* HfO6SnSr2 (No. 123), at 4 GPa: DFT (PBE) a-axis lattice constant 4.106 Å, lattice parameter c 8.151 Å, ρ 6.870 g/cm3, average nearest-neighbor distance 2.206 Å, distance from tin to the closest atom in its first coordination shell 2.018 Å, longest Sn–X distance (X = first-shell neighbor) 2.053 Å
* CsReS4 (No. 141): DFT (PBEsol) (remark: doubtful) ε_∞ (isotropic average) 5.673, n_∞ (orientational average) 2.382
* S4Se2Zr3 (No. 2), +0.5% (001) biaxial strain: HSE06@PBE calculated lowest direct bandgap 2.173 eV
* NiWO4 (P2/c), +1.5% biaxial strain in the (001) plane, other dimensions held: PET-OMat-S (machine-learned potential) E_strain 5.094 meV atom⁻¹, mean in-plane normal stress in the tension-positive convention 4.651 GPa
* sulvanite-type Cu3TaS4 (P-43m): DFT (PBE) calculated lowest direct bandgap 2.339 eV
* MoNb2O8V (No. 6), ε_[100] = -1%, uniaxial: DFT (PBEsol) V/N 11.0 Å^3/atom
* ScBiAl2O6 (R32): DFT (PBEsol) harmonic mean of the directional hole effective masses 1.202 m_0
* wolframite-type MgWO4 (P2/c), -1% biaxial strain in the (010) plane: mBJ effective mass of electrons 2.48 m_0
* LaNaO6Zr2 (No. 51), +3.6% (010) biaxial strain: HSE06@PBE calculated lowest direct bandgap 5.419 eV
* ordered Sn0.5Ge0.5S2, 2D sheet: MS2 calculated bandgap energy 1.30 eV
* γ-La: DFT (PBEsol) ρ 6.603 g/cm3, average nearest-neighbor distance 3.567 Å, a-axis lattice constant 4.119 Å, minimum pair distance r_min around La sites 3.567 Å [measured: density = 5970 kg/m³ (γ, bcc, high-temperature phase, stable above 868 C), a = 4.26 Å (γ, bcc, above 865 C)]
* GeC (Cm), +1.2% uniaxial strain along [010]: DFT (PBE) V/N 12.9 Å^3/atom
* CF5Y3 (No. 189), at 2 GPa: r2SCAN meta-GGA a-axis lattice constant 6.487 Å, lattice parameter c 3.467 Å, ρ 4.913 g/cm3, average nearest-neighbor distance 2.272 Å, distance from yttrium to the closest atom in its first coordination shell 2.213 Å, longest Y–X distance (X = first-shell neighbor) 2.284 Å
* ordered Hg0.5Cd0.5S (No. 156), fixed HgZnS2 cell: HSE06@PBE calculated lowest direct bandgap 1.372 eV
* ordered GeS0.125Se0.375Te0.5 (No. 6): rev-vdW-DF2 V/N 25.8 Å^3/atom
* In2ClI (Amm2): r2SCAN+rVV10 (remark: without LO-TO splitting) top zone-centre optical mode 133 cm-1